Calculated properties

Mn4CuTe8 in F-43m
functional: HSE06
D(E) averaged from about 0.4 eV below to about 0.4 eV above E_F: 0.360 states/eV per atom
spin polarization around the Fermi energy: 70.54 %
maximum local spin moment: 4.228 μ_B